We ran BEEF-vdW on hexagonal magnesium yttrium copper silicide Mg3Y3CuSi2 (P-62m, #189) and found that its average DOS within approximately ±0.4 eV of the Fermi level is 0.392 states/eV per atom.
We ran PBEsol on neutral V_Ti in a sheet of hafnium titanium selenide Hf2TiSe6 (36-atom supercell) and found that its average DOS within approximately ±0.4 eV of the Fermi level is 0.419 states/eV per atom.
We ran HSE06 on Cr_Ge in hexagonal zirconium germanide Zr5Ge3 (P63/mcm, #193) (with 8.33% chromium) and found that its average DOS within approximately ±0.4 eV of the Fermi level is 0.433 states/eV per atom.
When tetragonal ScZrRh2 intermetallic (P4/mmm, #123) is calculated with PBEsol, the average DOS within approximately ±0.4 eV of the Fermi level is 0.745 states/eV per atom.
We ran r2SCAN on Se substituting for O (site 3 of 4) in Ti6O7 (C2/m) (1 in 14) and found that its average DOS within approximately ±0.4 eV of the Fermi level is 0.414 states/eV per atom.
We ran LDA on neutral Sc_Cu in cubic ScNi4Cu intermetallic (F-43m, #216) (24-atom supercell) and found that its average DOS within approximately ±0.4 eV of the Fermi level is 0.845 states/eV per atom.
When a neutral Sn vacancy in TiRh2Sn (I4/mmm) (32-atom cell) is calculated with r2SCAN (remark: doubtful: the average over energy may be far from the value at the Fermi level itself, and can even change the other way), the average DOS within approximately ±0.4 eV of the Fermi level is 0.413 states/eV per atom.
When neutral V_O in tetragonal Cd2OTe (I-42d, #122) (32-atom supercell) is calculated with HSE06, the average DOS within approximately ±0.4 eV of the Fermi level is 0.011 states/eV per atom.
When Au4InSn5 (C2/m) is calculated with PBEsol, the average DOS within approximately ±0.4 eV of the Fermi level is 0.394 states/eV per atom.
We ran HSE06 on orthorhombic La4As2TeS (Imma, #74) and found that its average DOS within approximately ±0.4 eV of the Fermi level is 0.330 states/eV per atom.
When Au_Pd (13-fold site) in triclinic palladium tin arsenide Pd8SnAs2 (P-1, #2) (1 out of 24) is calculated with r2SCAN, the average DOS within approximately ±0.4 eV of the Fermi level is 0.358 states/eV per atom.
We ran HSE06 on HfTi5Nb2N8 (I4/mmm) and found that its average DOS within approximately ±0.4 eV of the Fermi level is 0.354 states/eV per atom, its Hill shear modulus is 202.4 GPa, its aggregate Young's modulus Y (VRH) is 499.8 GPa, its stiffness matrix element C11 is 568.2 GPa, its stiffness matrix element C12 is 238.0 GPa and its stiffness matrix element C13 is 131.8 GPa.
When P substituting for C (site 2 of 2) in Ti8C3N4 (C2/m) (1 in 6) is calculated with LDA, the average DOS within approximately ±0.4 eV of the Fermi level is 0.387 states/eV per atom.
When neutral V_F (4-fold site) in tetragonal potassium sodium cadmium fluoride K2NaCdF6 (I4/m, #87) (30-atom supercell) is calculated with LDA (remark: doubtful: the average over energy may be far from the value at the Fermi level itself, and can even change the other way), the average DOS within approximately ±0.4 eV of the Fermi level is 0.513 states/eV per atom.
When neutral V_Sn (site 1 of 2) in monoclinic Fe3Sn4 intermetallic (C2/m, #12) (28-atom supercell) is calculated with r2SCAN, the average DOS within approximately ±0.4 eV of the Fermi level is 0.554 states/eV per atom, the total magnetic moment per cell is 0.045 μB and the largest single-site spin moment (m_max) is 2.672 μB.
When neutral V_O (site 9 of 9) in triclinic yttrium zirconium oxide YZr4O9 (P1, #1) (28-atom supercell) is calculated with PBEsol, the average DOS within approximately ±0.4 eV of the Fermi level is 0.235 states/eV per atom.
We ran r2SCAN on orthorhombic NbPtPd4 intermetallic (Cmmm, #65) and found that its average DOS within approximately ±0.4 eV of the Fermi level is 0.648 states/eV per atom, its Hill shear modulus is 79.28 GPa, its aggregate Young's modulus Y (VRH) is 210.8 GPa, its isotropic Poisson ratio (VRH) is 0.329, its polycrystalline longitudinal sound velocity is 4.912 km s⁻¹ and its S-wave velocity of the polycrystalline material is 2.477 km s⁻¹.
When monoclinic tantalum molybdenum selenide Ta4MoSe10 (Cm, #8) is calculated with r2SCAN, the average DOS within approximately ±0.4 eV of the Fermi level is 0.520 states/eV per atom.
When neutral V_Li (site 2 of 3) in rhombohedral Li5Tl2 intermetallic (R-3m, #166) (28-atom supercell) is calculated with r²SCAN+D3(BJ), the average DOS within approximately ±0.4 eV of the Fermi level is 0.352 states/eV per atom.
We ran vdW-DF-C09 on Al_Si in orthorhombic zirconium cobalt silicide ZrCoSi (Pnma, #62) (1 out of 8) and found that its average DOS within approximately ±0.4 eV of the Fermi level is 0.712 states/eV per atom.
When Cd substituting for Ag in Sr4PtAg (P4/mmm) (1 in 4) is calculated with EV93, the average DOS within approximately ±0.4 eV of the Fermi level is 0.749 states/eV per atom.
We ran r²SCAN+rVV10 on Rb_Ba (next to 2 Ag and 10 Ga) in orthorhombic Ba2AgGa3 intermetallic (Fmmm, #69) (1 out of 8) and found that its average DOS within approximately ±0.4 eV of the Fermi level is 0.646 states/eV per atom.
We ran HSE06 on Zr substituting for Tm in TmAuSn (F-43m) (1 in 8) and found that its average DOS within approximately ±0.4 eV of the Fermi level is 0.557 states/eV per atom, its electron spin polarization in an energy window around E_F is -78.21 %, its total magnetic moment per cell is 13.54 μB and its largest single-site spin moment (m_max) is 2.006 μB.
We ran HISS on a neutral Zn vacancy in ScPtZn (Cmcm) (36-atom cell) and found that its average DOS within approximately ±0.4 eV of the Fermi level is 0.384 states/eV per atom.
We ran BEEF-vdW on neutral V_Pt in tetragonal barium platinum arsenide BaPt2As2 (I4/mmm, #139) (25-atom supercell) and found that its average DOS within approximately ±0.4 eV of the Fermi level is 0.421 states/eV per atom.
When Ti_V in tetragonal V4W5 intermetallic (I4/mmm, #139) (with 25% titanium) is calculated with PBEsol, the average DOS within approximately ±0.4 eV of the Fermi level is 0.898 states/eV per atom.
When Lu_Bi in tetragonal lanthanum bismuth oxide La2BiO2 (I4/mmm, #139) (1 out of 5) is calculated with HSEsol (remark: doubtful: a missing or small moment may come from starting with too little spin, or none), the average DOS within approximately ±0.4 eV of the Fermi level is 0.142 states/eV per atom.
We ran AM05 on a neutral Al-on-Cu antisite in Ni3CuAl4 (Im-3m) (32-atom cell) and found that its average DOS within approximately ±0.4 eV of the Fermi level is 0.309 states/eV per atom.
When cubic rubidium lithium cadmium fluoride Rb2LiCdF6 (Fm-3m, #225) is calculated with HSE06, the average DOS within approximately ±0.4 eV of the Fermi level is 0.434 states/eV per atom.
We ran optB88-vdW on tetragonal HfTiNi8 intermetallic (P4/m, #83) and found that its average DOS within approximately ±0.4 eV of the Fermi level is 1.193 states/eV per atom.
We ran HSE12s on Rh_V in B2 VRu (Pm-3m, #221) (1 out of 16) and found that its average DOS within approximately ±0.4 eV of the Fermi level is 0.562 states/eV per atom.
When rhombohedral SrY2Ag2Al7 intermetallic (R-3m, #166) is calculated with PBEsol, the average DOS within approximately ±0.4 eV of the Fermi level is 0.406 states/eV per atom.